First-principles data

When the (010) surface of SrSnS2 (P21/m) (10.4 Å film) is calculated with EV93, the VBM depth below vacuum is 3.37 eV. We ran DFT-LDA on the (110) HgPb₂O₂Cl₂ surface (C2/m) (d_slab = 11.0 Å) and found that its VBM depth below vacuum is 6.16 eV. When the (110) beta-cristobalite-type germanium dioxide surface (I-42d) (d_slab = 5.4 Å) is calculated with SCAN, the VBM depth below vacuum is 8.35 eV. When a free-standing 2D crystal of PdPt₂Se₆ (P-31m) (1L) is calculated with r2SCAN+rVV10, the VBM depth below vacuum is 5.87 eV. We ran MS-B86bl on a (010)-oriented surface of manganese carbonate (MnCO₃) (P2/c) (d_slab = 14.3 Å) (remark: not the ground state) and found that its VBM depth below vacuum is 5.31 eV. We ran HSE06 hybrid DFT on the (010) WSi₃C₄ surface (Cm) (d_slab = 6.2 Å) (remark: doubtful: this k-mesh is coarse for a metal) and found that its VBM depth below vacuum is 4.60 eV. When a free-standing 2D crystal of ZrTeS₄ (C2/m) (N = 5 layers) is calculated with HSE06+D3, the VBM depth below vacuum is 6.15 eV. We ran HSE06 hybrid DFT on the (010) Zn₂SnCs₂Te₄ surface (C2/m) (d_slab = 9.0 Å) and found that its VBM depth below vacuum is 4.27 eV. When a free-standing 2D crystal of ZnPbTe₂ (P3m1) (1L) is calculated with DFT-LDA (remark: doubtful), the VBM depth below vacuum is 5.76 eV. We ran DFT-LDA on the (001) SnSrRb₂Te₄ surface (I-42m) (d_slab = 11.9 Å) and found that its VBM depth below vacuum is 5.19 eV. As measured, InAs (F-43m) has an ionisation energy of 5.42 eV. We ran HSE06 hybrid DFT on a (001)-oriented surface of indium arsenide (InAs) (P4₂/mnm) (d_slab = 6.5 Å) and found that its VBM depth below vacuum is 5.22 eV. When the (11-20) surface of RbTlS (P3m1) (8.6 Å film) is calculated with HSE06 hybrid DFT, the VBM depth below vacuum is 3.87 eV. We ran HSE06 hybrid DFT on the (11-20) CoCuK₂H₆ surface (P-3m1) (d_slab = 11.1 Å) and found that its VBM depth below vacuum is 4.01 eV. When the (101) surface of SrGaAlSe4 (P4/nbm) (4.8 Å film) is calculated with PBEsol+D3, the VBM depth below vacuum is 5.41 eV. We ran r2SCAN meta-GGA on a (110)-oriented surface of strontium pyrotantalate (Sr₂Ta₂O₇) (C2/m) (d_slab = 11.2 Å) and found that its VBM depth below vacuum is 6.26 eV. We ran r2SCAN meta-GGA on the (11-20) Al₂In₂PAs₃ surface (P3m1) (d_slab = 6.2 Å) and found that its VBM depth below vacuum is 5.58 eV.